an N dangling bond (backed by three Ga) near the interface of SiO2 on the polar faces of GaN, 0.8 Å into the GaN from interface 2, the N face, (000-1), of GaN against SiO2, total charge 0, reaction: N• + H2 → N-H + H / r2SCAN+rVV10 + transition-state theory with a kT/h prefactor (remark: one path at one site in one model; a higher saddle may be missing; not checked against measurements) / log10 of the zero-point-corrected forward rate per second (at 125 °C) 4.5 / log10 of the zero-point-corrected forward rate per second (at 400 °C) 8.2 / log10 of the zero-point-corrected reverse rate per second (at 125 °C) 0.5 / log10 of the zero-point-corrected reverse rate per second (at 400 °C) 5.8
an N dangling bond (backed by two Si) near the interface of nitrided SiO2 on Si(110), 0.3 Å into the amorphous SiO2 from interface 2, total charge +1, reaction: among the atoms of N-H + H on an anion, a step that breaks Si-Si, Si-H, Si-H and N-H and forms Si-N, Si-Si and H-H / HSE06 + transition-state theory with a kT/h prefactor (remark: one path at one site in one model; a more direct path may be much lower; not checked against measurements) / log10 of the zero-point-corrected forward rate per second (at 125 °C) -11.2 / log10 of the zero-point-corrected forward rate per second (at 400 °C) -1.1 / log10 of the zero-point-corrected reverse rate per second (at 125 °C) -8.4 / log10 of the zero-point-corrected reverse rate per second (at 400 °C) 0.6
O vacancy near an interface of the HfO2/SiO2/Si(110) stack, 1.9 Å into the amorphous SiO2 from interface 1, the upper (110) face of Si against SiO2, total charge 0, reaction: Si-Si + H2 → Si-H + H-Si / RPBE + transition-state theory with a kT/h prefactor (remark: one path at one site in one model; not checked against measurements) / log10 of the zero-point-corrected forward rate per second (at 125 °C) -9.6 / log10 of the zero-point-corrected forward rate per second (at 400 °C) -0.2 / log10 of the zero-point-corrected reverse rate per second (at 125 °C) -14.1 / log10 of the zero-point-corrected reverse rate per second (at 400 °C) -2.8
a C dangling bond (backed by three Si) near the interface of SiO2 on the polar faces of 4H-SiC, 0.8 Å into the 4H-SiC from interface 2, the C face, (000-1), of 4H-SiC against SiO2, total charge 0, reaction: C• + NH3 → C-NH2 + H / r2SCAN+rVV10 + transition-state theory with a kT/h prefactor (remark: one path at one site in one model; not checked against measurements) / log10 of the zero-point-corrected forward rate per second (at 125 °C) -25.3 / log10 of the zero-point-corrected forward rate per second (at 400 °C) -9.4 / log10 of the zero-point-corrected reverse rate per second (at 125 °C) 1.2 / log10 of the zero-point-corrected reverse rate per second (at 400 °C) 6.2